Calculated properties

| compound | symmetry | case | functional | unit-cell parameter a [Å] | c lattice constant [Å] | ⟨d⟩ from the doped site to its 4 NNs [Å] | volume change per atom [%] |
|---|---|---|---|---|---|---|---|
| tetragonal BeZn3Te4 | P-4m2 | Se_Te (next to 2 Be and 2 Zn), 1 out of 16 | r²SCAN | 4.218 | 11.99 | 2.420 | -1.418 |